Q: What does DFT-r2SCAN give for a Ga atom (bonded to 4 O at 1.85 to 1.91 Å) in a-InGaO (In:Ga = 1:5) (sample 1, generated by quenching, no defect introduced) (remark: such values missed their lab check; a learned potential made the glass)?
A: The ⁷¹Ga C_Q is -21.3 MHz and the electric field gradient asymmetry parameter is 0.60.

Task: estimate the LAK on r²SCAN geometries result for a Ga atom (bonded to 4 O; 3.67 Å from the defect) at interstitial H (charge -1; as H on metal; nearest metals Zn at 1.7 Å, In at 1.9 Å, Zn at 2.7 Å, In at 2.9 Å and Ga at 3.3 Å) in a-InGaZnO4 (remark: such values missed their lab check; a learned potential made the glass; usually not the lowest form at this charge; includes a lasting rearrangement of the glass).
Answer: ⁷¹Ga C_Q 24.1 MHz

Task: estimate the LAK on r²SCAN geometries result for a Ga atom (bonded to 4 O; 2.74 Å from the defect) at an O vacancy (charge +2; the missing O was bonded to 1 In, 1 Ga and 1 Zn; nearest metals Zn at 2.1 Å, Ga at 2.7 Å, In at 2.9 Å, Zn at 3.4 Å and Ga at 3.5 Å) in amorphous In-Ga-Zn-O (In:Ga:Zn = 1:2:1) (remark: such values missed their lab check; a learned potential made the glass; includes a lasting rearrangement of the glass).
Answer: ⁷¹Ga C_Q 26.8 MHz

Task: estimate the HSE06 on r²SCAN geometries result for a Ga atom (bonded to 5 O; 2.40 Å from the defect) at an O vacancy holding one H (charge +1; as H on metal; the missing O was bonded to 3 Ga; nearest metals Ga at 1.8 Å, Ga at 1.9 Å, Ga at 2.4 Å, Ga at 3.3 Å and Ga at 3.6 Å) in a-Ga2O3 (remark: such values missed their lab check; a learned potential made the glass).
Answer: ⁷¹Ga C_Q 7.2 MHz

Task: estimate the DFT-r2SCAN result for a Ga atom (bonded to 4 O at 1.85 to 1.90 Å) in amorphous In-Ga-Zn-O (In:Ga:Zn = 1:1:4) (sample 2, generated by quenching, no defect introduced) (remark: such values missed their lab check; a learned potential made the glass).
Answer: ⁷¹Ga C_Q 20.7 MHz and electric field gradient asymmetry parameter 0.57

Task: estimate the LAK on r²SCAN geometries result for a Ga atom (bonded to 4 O; 2.51 Å from the defect) at interstitial H (charge -1; as a hydroxyl; nearest metals Ga at 2.5 Å, Zn at 2.5 Å, Ga at 2.6 Å, In at 3.0 Å and Zn at 3.4 Å) in amorphous In-Ga-Zn oxide (In:Ga:Zn = 1:3:2) (remark: such values missed their lab check; a learned potential made the glass; metals trap two of the electrons, and in HSE06 such forms are almost never as stable as charge +1).
Answer: ⁷¹Ga C_Q 25.2 MHz

Q: What does HSE06 on r²SCAN geometries give for a Ga atom (bonded to 4 O at 1.79 to 1.90 Å) in amorphous Ga-Zn oxide (Ga:Zn = 2:1) (defect-free, quenched sample 1) (remark: such values missed their lab check; a learned potential made the glass)?
A: The ⁷¹Ga C_Q is -21.1 MHz.

Q: What does HSE06 on r²SCAN geometries give for a Ga atom (bonded to 5 O; to 6 O without the defect; 2.24 Å from the defect) at an O vacancy holding one H (charge +1; as H on metal; the missing O was bonded to 4 Ga; nearest metals Ga at 1.8 Å, Ga at 2.0 Å, Ga at 2.2 Å, Ga at 2.2 Å and Ga at 3.3 Å) in a-InGaO (In:Ga = 1:2) (remark: such values missed their lab check; a learned potential made the glass)?
A: The ⁷¹Ga C_Q is 21.1 MHz.

Q: What does LAK on r²SCAN geometries give for a Ga atom (bonded to 4 O; 3.78 Å from the defect) at an O vacancy (charge +2; the missing O was bonded to 1 Ga and 2 Zn; nearest metals Zn at 1.9 Å, Ga at 2.4 Å, Zn at 2.5 Å, Ga at 2.8 Å and Zn at 3.6 Å) in amorphous In-Ga-Zn-O (In:Ga:Zn = 1:3:6) (remark: such values missed their lab check; a learned potential made the glass)?
A: The ⁷¹Ga C_Q is 16.5 MHz.

Task: estimate the HSE06 on r²SCAN geometries result for a Ga atom (bonded to 4 O; 3.53 Å from the defect) at an O vacancy holding one H (charge +1; as H on metal; the missing O was bonded to 2 In, 1 Ga and 1 Zn; nearest metals Zn at 1.8 Å, In at 2.0 Å, In at 2.1 Å, Ga at 2.8 Å and Ga at 3.5 Å) in amorphous In-Ga-Zn-O (In:Ga:Zn = 3:1:2) (remark: such values missed their lab check; a learned potential made the glass).
Answer: ⁷¹Ga C_Q 19.4 MHz

Q: What does LAK on r²SCAN geometries give for a Ga atom (bonded to 4 O at 1.82 to 1.88 Å) in a-GaZnO (Ga:Zn = 1:1) (sample 2, generated by quenching, no defect introduced) (remark: such values missed their lab check; a learned potential made the glass)?
A: The ⁷¹Ga C_Q is 14.1 MHz.

Q: What does HSE06 on r²SCAN geometries give for a Ga atom (bonded to 6 O at 1.90 to 2.12 Å) in amorphous In-Ga-Zn oxide (In:Ga:Zn = 2:3:1) (defect-free, quenched sample 2) (remark: such values missed their lab check; a learned potential made the glass)?
A: The ⁷¹Ga C_Q is 10.6 MHz.

Task: estimate the r²SCAN with semicore states result for a Ga atom (bonded to 4 O at 1.84 to 1.89 Å) (the higher in coupling of 2 such) in amorphous In-Ga-Zn-O (In:Ga:Zn = 2:1:3) (sample 2, generated by quenching, no defect introduced) (remark: such values missed their lab check; a learned potential made the glass).
Answer: ⁷¹Ga C_Q 16.6 MHz

Task: estimate the HSE06 on r²SCAN geometries result for a Ga atom (bonded to 4 O; 3.38 Å from the defect) at an O vacancy holding two H (charge +2; as one H on metal and a hydroxyl; the missing O was bonded to 1 In and 2 Ga; nearest metals Ga at 1.7 Å, Ga at 2.2 Å, In at 2.4 Å, In at 3.2 Å and Ga at 3.4 Å) in amorphous In-Ga oxide (In:Ga = 3:1) (remark: such values missed their lab check; a learned potential made the glass; includes a lasting rearrangement of the glass).
Answer: ⁷¹Ga C_Q 23.2 MHz

Task: estimate the LAK on r²SCAN geometries result for a Ga atom (bonded to 4 O; 2.62 Å from the defect) at interstitial H (charge +1; as a hydroxyl; nearest metals In at 2.5 Å, In at 2.6 Å, Ga at 2.6 Å, In at 2.6 Å and In at 2.7 Å) in a-InGaO (In:Ga = 2:1) (remark: such values missed their lab check; a learned potential made the glass).
Answer: ⁷¹Ga C_Q 37.4 MHz

Task: estimate the HSE06 on r²SCAN geometries result for a Ga atom (bonded to 4 O and 1 H; to 4 O without the defect; 2.11 Å from the defect) at interstitial H (charge -1; as H on metal; nearest metals In at 2.0 Å, Ga at 2.1 Å, In at 2.2 Å, Ga at 2.6 Å and Ga at 3.0 Å) in amorphous In-Ga-Zn-O (In:Ga:Zn = 2:2:1) (remark: such values missed their lab check; a learned potential made the glass; usually not the lowest form at this charge).
Answer: ⁷¹Ga C_Q -16.3 MHz

Q: What does LAK on r²SCAN geometries give for a Ga atom (bonded to 4 O; 2.93 Å from the defect) at interstitial H (charge +1; as a hydroxyl; nearest metals Zn at 2.5 Å, Zn at 2.5 Å, Zn at 2.5 Å, Zn at 2.9 Å and Ga at 2.9 Å) in a-GaZnO (Ga:Zn = 1:2) (remark: such values missed their lab check; a learned potential made the glass)?
A: The ⁷¹Ga C_Q is 10.9 MHz.

Task: estimate the LAK on r²SCAN geometries result for a Ga atom (neighbours O at 1.82, 1.87 and 1.89 Å; H at 1.58 Å; nearest metal Zn at 3.20 Å; 1.58 Å from the defect) at an O vacancy holding one H (charge -1; as H on metal; the missing O was bonded to 1 In, 1 Ga and 2 Zn; nearest metals In at 1.4 Å, In at 2.1 Å, In at 2.1 Å, Zn at 3.0 Å and Ga at 3.4 Å) in amorphous In-Ga-Zn-O (In:Ga:Zn = 4:2:3) (remark: such values missed their lab check; a learned potential made the glass; metals trap two of the electrons, and in HSE06 such forms are almost never as stable as charge +1).
Answer: ⁷¹Ga C_Q 17.3 MHz and electric field gradient asymmetry parameter 0.66

Task: estimate the r²SCAN with semicore states result for a Ga atom (bonded to 4 O at 1.80 to 1.93 Å) (the lower in coupling of 2 such) in amorphous In-Ga-Zn-O (In:Ga:Zn = 2:1:1) (sample 6, generated by quenching, no defect introduced) (remark: such values missed their lab check; a learned potential made the glass).
Answer: ⁷¹Ga C_Q 26.2 MHz

Task: estimate the DFT-r2SCAN result for a Ga atom (bonded to 5 O at 1.88 to 1.97 Å) in a-GaZnO (Ga:Zn = 5:1) (sample 1, generated by quenching, no defect introduced) (remark: such values missed their lab check; a learned potential made the glass).
Answer: ⁷¹Ga C_Q 11.3 MHz and electric field gradient asymmetry parameter 0.84